First-principles data

clean rutile TiO2 (110) surface, ordered monolayer of the thiol C12H10S (R-SH → RS* + H*, R = biphenyl-4-yl, H* on a surface anion), 2.61 × 10¹⁴ molecules/cm², 1 per cell by rev-vdW-DF2 (remark: this kind of calculation missed its lab check; sensitive to the slab's thickness) -> monolayer thickness d between the uppermost atoms of the uncoated substrate and of the molecules, neglecting H 6.3 Å